Compound & Case & Functional & Remark & Result \\
\hline
hydroxylated monoclinic HfO2(-111), with 2.3 terminal OH and 2.3 bridging OH per nm² & band of the bend of OH bonded to two Hf (the lower in wavenumber of 2 such; 2 modes per cell) at the reacting site before the step O-H* + SiH3(NSi2H6) → O-SiH3* + disilazane, 1.3 nm² cell & GGA-PBEsol & not checked against measurements & per-cell infrared absorption intensity for light polarized normal to the surface 43 km/mol \\
baddeleyite (ZrO2) & (Sr_Zr–Nb_Zr) defect complex, charge -2, spin 1/2, about C1 symmetry, nucleus: Sr with 7 O at 2.29 to 2.48 Å, part of the defect, 3.34 Å from the atom with the most spin & PBEsol on HSE06 geometries & - & ⁸⁷Sr QCC (eQV_zz/h) 39.0 MHz; ∫(ρ↑ − ρ↓) dV over the atom's Voronoi cell 0.001 electrons \\